SCAN predicts that ordered Zn0.5Hg0.5In2S4 (space group F-43m, No. 216) (remark: doubtful: it includes the strain energy of another functional's geometry) has a mixing enthalpy with respect to Fd-3m ZnIn2S4 and Fd-3m HgIn2S4 of 8.533 meV/atom.